Within HSE06, Al2 Mn1 V1 (F-43m, cubic) is found to have a volume of 12.5 Å³/atom.
Within r2SCAN, Al1 Ta1 W2 (Fm-3m, cubic) is found to have a density of 14.86 g/cm³, a mean distance to the nearest neighbour of 2.754 Å, a lattice constant a of 6.360 Å and a mean distance from the Al site to its 8 nearest neighbours of 2.754 Å.
Within r2SCAN, Mo1 Nb2 O8 (Cmm2, orthorhombic) is found to have a lowest optical phonon at the zone centre (negative if imaginary) of -309.1 cm⁻¹, a mean electronic relative permittivity of 5.424 and a long-wavelength refractive index (mean over directions) of 2.329.
In1 Si2 (R-3m, rhombohedral) (lattice fixed to that of InGa2) was studied in r2SCAN (remark: doubtful: two programs disagree under PBEsol), where its mean distance to the nearest neighbour equals 2.705 Å.